- CH$_{3}$CH$_{2}$I/Mo(110) with 2.3 acac nm⁻² preadsorbed, 1.75 nm² cell, acac: acetylacetonate: r2SCAN+rVV10//rev-vdW-DF2 (remark: the same calculation in rev-vdW-DF2 missed its lab check on clean surfaces; the layer has a lower arrangement that the search missed; the clean surface's cell may differ in width) change in adsorption energy from the clean surface (positive if weaker) 0.44 eV
- aluminum nitride (AlN), Si-O pair (Si$_{Al}$–O$_{N}$), charge -1, spin 1/2, about Cs symmetry, nucleus: Al with 4 N at 1.86 to 1.89 Å, 3.04 Å from the atom with the most spin, mean of 2 alike: r2SCAN on HSE06 geometries quadrupole coupling eQVzz/h of ²⁷Al 2.15 MHz, net spin on the atom (in its Voronoi cell) 0.005 electrons